Computed values

crystal; space group; case; functional; remark; result
Ti2ZnAl3; P63/mmc, #194; constrained to the Sc2ZnAl3 lattice; r2SCAN; -; "average nearest-neighbour interatomic distance 2.754 angstrom; Ti-site bond length averaged over the 16 nearest neighbours 3.142 angstrom"
Ag2SiSe3; C2/c, #15; constrained to the Ag2SiS3 lattice; HSE06; -; "average nearest-neighbour interatomic distance 2.401 angstrom; mean radius of the first coordination shell around the selenium site 2.521 angstrom"
CdV2Te4; C2/m, #12; constrained to the MgV2Te4 lattice; r2SCAN; -; "average nearest-neighbour interatomic distance 2.764 angstrom; Cd-site bond length averaged over the 6 nearest neighbours 2.978 angstrom"
Cr3N2; R-3m, #166; constrained to the Mo3N2 lattice; r2SCAN; -; "average nearest-neighbour interatomic distance 2.053 angstrom; mean radius of the first coordination shell around the chromium site 2.096 angstrom"
AlNiF6; R-3, #148; -; r2SCAN; -; "average nearest-neighbour interatomic distance 1.818 angstrom; Al-site bond length averaged over the 6 nearest neighbours 1.806 angstrom"
Al6PAs4Sb; P3m1; on the lattice of Ga6PAs4Sb; r2SCAN; -; "average nearest-neighbour interatomic distance 2.453 angstrom; Al-site bond length averaged over the 4 nearest neighbours 2.475 angstrom"
Zr2Ti2PbAs; I4mm, #107; constrained to the Zr2Ti2PbSb lattice; r2SCAN; -; "average nearest-neighbour interatomic distance 2.839 angstrom; As-site bond length averaged over the 9 nearest neighbours 2.843 angstrom"
VZrCN; P4/nmm, #129; constrained to the VTiCN lattice; PBEsol; -; "average nearest-neighbour interatomic distance 1.989 angstrom; Zr-site bond length averaged over the 6 nearest neighbours 2.110 angstrom"
CrRh4; I4/m, #87; uniaxial strain ∥ [100]: +1%, transverse dimensions constant; r2SCAN; -; "average nearest-neighbour interatomic distance 2.675 angstrom; shortest bond length from Cr to its first coordination sphere 2.673 angstrom; largest Cr–ligand distance in the first coordination shell 2.698 angstrom"
BaInGa3; I-4m2, #119; +3% (001) biaxial strain, out-of-plane dimension fixed; r2SCAN; -; "average nearest-neighbour interatomic distance 2.897 angstrom; shortest bond length from In to its first coordination sphere 2.819 angstrom; largest In–ligand distance in the first coordination shell 2.819 angstrom"
Hg4SSe2Te; R3m; on the lattice of Cd4SSe2Te; r2SCAN; -; "average nearest-neighbour interatomic distance 2.638 angstrom; Hg-site bond length averaged over the 4 nearest neighbours 2.677 angstrom"
CuIn2AsSe2; I-4m2; on the lattice of CuIn2AsTe2; r2SCAN; -; "average nearest-neighbour interatomic distance 2.655 angstrom; Se-site bond length averaged over the 4 nearest neighbours 2.663 angstrom"
Mo6RuCo; Pm-3, #200; constrained to the V6RuCo lattice; r2SCAN; -; "average nearest-neighbour interatomic distance 2.397 angstrom; Mo-site bond length averaged over the 14 nearest neighbours 2.722 angstrom"
TiPtS3Te; P3m1, #156; constrained to the ZrPtS3Te lattice; r2SCAN+D3(BJ); -; "average nearest-neighbour interatomic distance 2.505 angstrom; Ti-site bond length averaged over the 6 nearest neighbours 2.499 angstrom"
Na2Li2SnO4; C2/m; +3% uniaxial strain along [100], other dimensions held; r2SCAN; -; "average nearest-neighbour interatomic distance 2.049 angstrom; shortest bond length from Sn to its first coordination sphere 2.047 angstrom; largest Sn–ligand distance in the first coordination shell 2.147 angstrom"
Ni2Ge; P63/mmc, #194; +1% (11-20) biaxial strain, out-of-plane dimension fixed; r2SCAN; -; "average nearest-neighbour interatomic distance 2.385 angstrom; shortest bond length from Ge to its first coordination sphere 2.307 angstrom; largest Ge–ligand distance in the first coordination shell 2.658 angstrom"
MgLu2IrO6; R-3, #148; constrained to the MgLu2CoO6 lattice; r2SCAN; -; "average nearest-neighbour interatomic distance 1.987 angstrom; Ir-site bond length averaged over the 6 nearest neighbours 1.962 angstrom"
Dy2AsO2; I4/mmm, #139; constrained to the Sc2AsO2 lattice; PBEsol; -; "average nearest-neighbour interatomic distance 2.323 angstrom; Dy-site bond length averaged over the 4 nearest neighbours 2.139 angstrom"
PbB2GeO6; R-3, #148; constrained to the CaB2GeO6 lattice; HSE06; -; "average nearest-neighbour interatomic distance 1.515 angstrom; Pb-site bond length averaged over the 6 nearest neighbours 2.462 angstrom"
Y2IrNi3; R-3m; on the lattice of Sc2IrNi3; r2SCAN; -; "average nearest-neighbour interatomic distance 2.578 angstrom; Y-site bond length averaged over the 16 nearest neighbours 2.928 angstrom"
VPbO2; R-3m, #166; uniaxial strain ∥ [11-20]: +2%, transverse dimensions constant; PBEsol; -; "average nearest-neighbour interatomic distance 2.144 angstrom; shortest bond length from Pb to its first coordination sphere 2.504 angstrom; largest Pb–ligand distance in the first coordination shell 2.504 angstrom"
AuF; I41/amd; -; r2SCAN; doubtful; "average nearest-neighbour interatomic distance 2.072 angstrom; lattice parameter c 7.219 angstrom; F-site bond length averaged over the 2 nearest neighbours 2.072 angstrom"
BeHF; I212121, #24; -3% (100) biaxial strain, out-of-plane dimension fixed; r2SCAN; -; "average nearest-neighbour interatomic distance 1.469 angstrom; shortest bond length from F to its first coordination sphere 1.542 angstrom; largest F–ligand distance in the first coordination shell 1.542 angstrom"
CoRh2Zn; Cmmm, #65; constrained to the IrRh2Zn lattice; PBEsol; -; "average nearest-neighbour interatomic distance 2.666 angstrom; Co-site bond length averaged over the 12 nearest neighbours 2.677 angstrom"